First-principles data

Se3TeW2 in P3m1
functional: DD-r²SCANH with spin-orbit coupling
DD-r2SCANH minimum direct gap minus fundamental gap: 0.02 eV

NaO6VW in Cc
functional: DD-r²SCANH with spin-orbit coupling
DD-r2SCANH minimum direct gap minus fundamental gap: 0.23 eV

Y4Pt4O13 in Imm2
functional: DD-r²SCANH with spin-orbit coupling
DD-r2SCANH minimum direct gap minus fundamental gap: 0.03 eV

Cl2P4SeSi in P2_1/c
functional: DD-r²SCANH with spin-orbit coupling
DD-r2SCANH minimum direct gap minus fundamental gap: 0.00 eV

Be2CuGaTe4 in I-4
functional: DD-r²SCANH with spin-orbit coupling
DD-r2SCANH minimum direct gap minus fundamental gap: 0.24 eV

CdO2Sr in Pnma
functional: DD-r²SCANH with spin-orbit coupling
DD-r2SCANH minimum direct gap minus fundamental gap: 0.08 eV

Be3Te4Zn in P-43m
functional: DD-r²SCANH with spin-orbit coupling
DD-r2SCANH minimum direct gap minus fundamental gap: 0.00 eV

Ge4Si5O18 in C2
functional: DD-r²SCANH with spin-orbit coupling
DD-r2SCANH minimum direct gap minus fundamental gap: 0.08 eV

S2SnTeTl2 in Cmcm
functional: DD-r²SCANH with spin-orbit coupling
DD-r2SCANH minimum direct gap minus fundamental gap: 0.30 eV

CMgN3Sc in R3m
functional: DD-r²SCANH
DD-r2SCANH minimum direct gap minus fundamental gap: 0.95 eV

InPSe2Zn2 in R3m
functional: DD-r²SCANH with spin-orbit coupling
DD-r2SCANH minimum direct gap minus fundamental gap: 0.00 eV

AlAsO4 in I4_1md
functional: DD-r²SCANH with spin-orbit coupling
DD-r2SCANH minimum direct gap minus fundamental gap: 0.00 eV

HfNbONS2 in P21
functional: DD-r²SCANH with spin-orbit coupling
DD-r2SCANH minimum direct gap minus fundamental gap: 0.17 eV

F2N3Ru in P-1
functional: DD-r²SCANH with spin-orbit coupling
DD-r2SCANH minimum direct gap minus fundamental gap: 0.03 eV

Be2SnSiP4 in P-4m2
functional: DD-r²SCANH with spin-orbit coupling
DD-r2SCANH minimum direct gap minus fundamental gap: 0.31 eV

P2PbS6 in Fdd2
functional: DD-r²SCANH with spin-orbit coupling
DD-r2SCANH minimum direct gap minus fundamental gap: 0.30 eV

Sb3ScTe6 in R-3m
functional: DD-r²SCANH with spin-orbit coupling
DD-r2SCANH minimum direct gap minus fundamental gap: 0.10 eV

PtSe2 in R-3m
functional: DD-r²SCANH with spin-orbit coupling
DD-r2SCANH minimum direct gap minus fundamental gap: 0.33 eV

Al5BO5 in R3
functional: DD-r²SCANH
DD-r2SCANH minimum direct gap minus fundamental gap: 0.07 eV

O3W in P31m
functional: DD-r²SCANH with spin-orbit coupling
DD-r2SCANH minimum direct gap minus fundamental gap: 0.58 eV

S2SeTeW2 in Amm2
functional: DD-r²SCANH with spin-orbit coupling
DD-r2SCANH minimum direct gap minus fundamental gap: 0.38 eV

BaI2O6 in Fdd2
functional: DD-r²SCANH with spin-orbit coupling
DD-r2SCANH minimum direct gap minus fundamental gap: 0.11 eV

AlCuTe2 in P-4m2
functional: DD-r²SCANH with spin-orbit coupling
DD-r2SCANH minimum direct gap minus fundamental gap: 0.02 eV

RbRu(CN)3 in Fm-3m
functional: DD-r²SCANH with spin-orbit coupling
DD-r2SCANH minimum direct gap minus fundamental gap: 0.00 eV

CsCuTeS3 in P213
functional: DD-r²SCANH with spin-orbit coupling
DD-r2SCANH minimum direct gap minus fundamental gap: 0.06 eV

GaO4V in I-4
functional: DD-r²SCANH with spin-orbit coupling
DD-r2SCANH minimum direct gap minus fundamental gap: 0.26 eV

CMgN2 in R-3m
functional: DD-r²SCANH
DD-r2SCANH minimum direct gap minus fundamental gap: 0.80 eV

BrCs2NO3 in Pnma
functional: DD-r²SCANH with spin-orbit coupling
DD-r2SCANH minimum direct gap minus fundamental gap: 0.00 eV

Zn2GeSiAs4 in I-4
functional: DD-r²SCANH with spin-orbit coupling
DD-r2SCANH minimum direct gap minus fundamental gap: 0.07 eV

As2Cs2O16SnTiW2 in P1
functional: DD-r²SCANH with spin-orbit coupling
DD-r2SCANH minimum direct gap minus fundamental gap: 0.01 eV

BiO6TiV in P2_12_12
functional: DD-r²SCANH with spin-orbit coupling
DD-r2SCANH minimum direct gap minus fundamental gap: 0.02 eV

AlN in F-43m
functional: DD-r²SCANH
DD-r2SCANH minimum direct gap minus fundamental gap: 1.00 eV